Computed values

YCuS2 (P21/c) by r²SCAN => hole mass 5° off [101] 0.45 m_e, hole mass 8° off [10−1] 1.4 m_e, hole effective mass along [010] 1.6 m_e